formula & symmetry & case & method & remark & static dielectric constant & measured \\
\hline
Mg2CdZnO4 & Cm & +0.5% biaxial strain in the (001) plane & PBEsol & - & 8.3 & - \\
monoclinic La2 Li1 O6 Ta1 & P2_1/c & - & r²SCAN & - & 30.4 & - \\
monoclinic Cd1 Mg2 S3 & Cc & - & PBEsol & - & 7.5 & - \\
orthorhombic Ir3 Li3 Si1 Sn2 Ti3 & Imm2 & - & r2SCAN+D3(BJ)-ATM & - & 29.5 & - \\
MgSiO3 post-perovskite & Cmcm & - & PBEsol & - & 14.4 & MgSiO3 (phase not stated): static permittivity = 6 (ceramic, at 1 MHz) \\
trigonal As1 Ga1 H1 K1 & P3m1 & - & PBEsol & doubtful & 11.8 & - \\
cubic Cd1 Ga2 O4 & Fd-3m & on the lattice of CdIn2O4 & r2SCAN+D3(BJ) & - & 25.4 & - \\
orthorhombic Ca1 S3 Sn1 & Pnma & - & PBEsol & doubtful & 34.1 & - \\
monoclinic Br2 Cl1 Y1 & C2/m & - & LDA & - & 6.3 & - \\
trigonal Cs2 O3 Te1 & P321 & - & PBEsol & - & 9.4 & - \\
cubic F6 Ti1 Zn1 & Fm-3m & +3% biaxial strain in the (001) plane & PBEsol & - & 14.2 & - \\
rhombohedral Br6 Cd1 Ge1 Li2 & R3 & - & r²SCAN & - & 23.5 & - \\
hexagonal La1 O3 Y1 & P-6m2 & - & r2SCAN+D3(BJ) & - & 13.5 & La1 O3 Y1 (Pnma): static permittivity = 29 (film, La2O3 and Y2O3 combined 1:1) \\
orthorhombic Ag1 Br4 Cu2 K1 & I222 & - & r²SCAN & - & 7.0 & - \\
rhombohedral B1 Cd1 Cl2 Cs1 O3 Zn1 & R3 & - & r²SCAN & - & 5.1 & - \\
tetragonal Cu2 Hf1 Mg1 Te4 & I-42m & -2% biaxial strain in the (001) plane & r²SCAN & doubtful & 10.9 & - \\
tetragonal Be2 Hg1 Mg1 Te4 & P-42m & - & PBEsol & doubtful & 12.0 & - \\
NaRa2O6I & Fm-3m & - & r²SCAN & - & 11.7 & - \\
rhombohedral Fr1 Sc1 Se2 & R-3m & - & r2SCAN+D3(BJ)-ATM & - & 14.4 & - \\
CdMgZnSSe2 & Cc & - & r²SCAN & - & 8.4 & - \\
trigonal F6 Sn1 Zn1 & P312 & - & PBEsol & - & 6.5 & - \\
monoclinic Br3 Cs1 Ga1 & C2/m & - & r²SCAN & - & 5.1 & - \\
monoclinic O5 Sc2 Sr2 & C2/m & at 10 GPa & r²SCAN & - & 13.3 & - \\
rhombohedral Bi1 Cs1 F6 K2 & R3 & - & PBEsol & - & 7.1 & - \\